Simulation summary

| crystal | symmetry | system | experiment | method | remark | result |
|---|---|---|---|---|---|---|
| chalcopyrite MgSiAs2 | - | (001)-plane biaxial strain: -1.5% | - | PBEsol | - | lowest optical phonon at the zone centre (negative if imaginary) 68.29 cm⁻¹ |
| Ru2Al3 | I4/mmm, #139 | (110)-plane biaxial strain: -4.5% | - | revTPSS | - | theoretical band gap 0.00 eV |
| Nb5Mo3C4 | Cm, #8 | - | - | PBEsol | - | formation energy -0.42 eV/atom |
| Ga3NO3 | R-3m, #166 | in the Al3NO3 lattice | - | HSE06 | - | theoretical band gap 4.36 eV |
| Zn3BiI3 | Pm, #6 | - | - | PET-OMAD-S (machine-learned potential) | - | lowest optical phonon at the zone centre (negative if imaginary) 24.70 cm⁻¹ |
| LaY3C8 | Immm | - | - | r2SCAN | - | mean distance from La to its 10 nearest neighbours 2.720 Å |
| CuAl2S3Br | Cm, #8 | - | - | DD-PBE0 | - | theoretical band gap 3.48 eV |
| TaW3Ru2 | Cmm2 | - | - | HSE06 | - | formation energy 0.12 eV/atom |
| Ta2W2Al | I4/mmm, #139 | - | - | r2SCAN | - | formation energy -0.07 eV/atom |
| zinc-blende AlAs | - | +1.2% [001]/[110] shear strain | unstrained AlAs (zincblende, F-43m): electron mobility 280 cm²/(V s) (300 K), hole mobility 200 cm²/(V s) (300 K, intrinsic) | PBEsol on HSE06 bands + spin-orbit coupling | - | electron mobility at 300 K (mean over directions) 468.8 cm²/(V s); hole mobility at 300 K (mean over directions) 258.3 cm²/(V s) |
| Ti3Zn2Si | P4/mmm | on the lattice of Ti3Zn2Ga | - | PBEsol | - | resistivity from phonons at 300 K (in the basal plane) 25.12 μΩ cm; resistivity from phonons at 300 K (along c) 79.38 μΩ cm; electron-phonon coupling constant λ 0.489; electrons' mean free path at 300 K 3.544 nm |
| TaPO5 | P4/nmm, #129 | - | - | HSE12 | - | theoretical band gap 6.04 eV |
| BaCaOTe | P6_3mc, #186 | - | - | BEEF-vdW | - | hole mass (harmonic mean over directions) 0.978 m_e; shear modulus (Hill average) 14.40 GPa; Young's modulus (Hill average) 37.85 GPa; elastic constant C11 47.72 GPa; elastic constant C12 25.98 GPa |
| HfIrAuIn | F-43m | on the lattice of HfIrCuIn | - | HSE06 | - | density of states within about 0.2 eV of the Fermi level 0.416 states/eV per atom; mean Fermi velocity 6.471 10⁵ m/s |
| Zn2CdTeO6 | R3, #146 | - | - | PBEsol | - | elastic constant C33 202.3 GPa; elastic constant C44 31.62 GPa; Poisson's ratio (Hill average) 0.369; longitudinal speed of sound in a polycrystal 5.579 km/s; transverse speed of sound in a polycrystal 2.545 km/s; elastic Debye temperature 377.5 K |
| BaScMg | Imma, #74 | - | - | HSE12s | doubtful: the average over energy may be far from the value at the Fermi level itself, and can even change the other way | density of states within about 0.2 eV of the Fermi level 0.977 states/eV per atom |